First-principles data

| Formula | Space group | Case | Theory | Remark | Result |
|---|---|---|---|---|---|
| P at the Σ5 (001) twist grain boundary in fcc Rh | - | interstitial, 2.77 solute atoms per nm² | LAK + Landauer transport | the same calculation in r2SCAN missed its lab check on pure metals' clean boundaries; the solute changed the boundary's structure; the functionals differ widely on the added resistance; may not be converged | segregation-induced change in GB specific resistance 0.065 fΩ m²; areal resistance 0.440 fΩ m²; mean electron reflection probability 51.4 %; areal Landauer conductance 1.167 ×10¹⁵ S/m² |
| a free-standing (101) film of 5 cation layers cut from tetragonal (P42/nmc) ZrO2 | - | indexed on a 3.6 × 3.6 × 5.2 Å cell, with 5 H2O taken up on each face per 45 Å² cell | r2SCAN+rVV10 | not checked against measurements; some molecules are loosely bound and turn easily; sensitive to the arrangement of H | Δd_1,2/d_bulk (cation layers counted from the higher-vacuum-level face) 0.9 %; Δd_2,3/d_bulk (cation layers counted from the higher-vacuum-level face) 0.4 %; Δd_3,4/d_bulk (cation layers counted from the higher-vacuum-level face) 0.4 %; Δd_4,5/d_bulk (cation layers counted from the higher-vacuum-level face) 1.0 % |
| amorphous In-Ga-Zn oxide (In:Ga:Zn = 5:1:3) | - | In atom (bonded to 6 O; 3.61 Å from the defect) at an O vacancy (charge +2; the missing O was bonded to 3 In and 1 Zn; nearest metals Zn at 2.1 Å, In at 2.5 Å, In at 2.8 Å, In at 2.9 Å and Zn at 3.2 Å) | LAK on r2SCAN geometries | such values missed their lab check, which had only other elements; a learned potential made the glass; includes a lasting rearrangement of the glass | ¹¹⁵In quadrupolar coupling constant C_Q -307 MHz |
| the transition state of the gas-phase abstraction Hf(N(CH3)2)4 + H → Hf(CH3NCH2)(N(CH3)2)3 + H2 | - | doublet path | ωB97X-D3(BJ) | - | d(C–H) of the breaking bond 1.25 Å; C–H Mayer BO (bond being broken) 0.63; H–H distance of the bond being formed 1.08 Å; Mayer bond order (MBO) of the H–H bond being formed 0.34 |
| molybdenum disilicide | I4/mmm | substrate-free layer, 1.81 nm thick, parallel to the (110) plane, 8 atomic layers, with 5.6 O atoms/nm² adsorbed in an ordered layer on the top face | r²SCAN | - | relaxed interlayer spacing d_1,2 (layers numbered from the top) 2.228 Å; relaxed interlayer spacing d_2,3 (layers numbered from the top) 2.265 Å; relaxed interlayer spacing d_3,4 (layers numbered from the top) 2.264 Å |
| Ni2TaAl | Fm-3m | - | r2SCAN + spin-orbit coupling | not checked against measurements; the lattice has imaginary phonons at 295 K in one or more functionals | ρ₀λ figure of merit in the constant-mean-free-path approximation 12.0 ×10⁻¹⁶ Ω m² |
| gaseous SnCl3I | - | - | ωB97X-D3(BJ) | - | permanent electric dipole moment (μ) 1.53 D |
| Al-terminated θ-CuAl2(110) with one adsorbed S atom per cell | - | cut with its top layer 1.35 Å above the next (Al) layer, termination variant 1, 163 Å² surface cell | r²SCAN | - | average Al-S bonding distance, added atoms to substrate atoms 2.23 Å |